DFT results

At the r2SCAN level, δ′-NbN (P = 15 GPa) shows a density of states N(E) averaged over approximately EF ± 0.2 eV of 0.173 states/eV per atom and an average Fermi velocity of 4.693 10⁵ m/s.